Calculated properties

Formula  Functional  Remark  Minimum energy thermochemically required for the reaction at 0 K [eV]
appearance of Cl⁺ from gaseous BiCl3 under electron impact (co-products: BiCl2 + 2 e⁻)  PBE0-D3(BJ)//ωB97X-D3(BJ)  not checked against measurements  16.07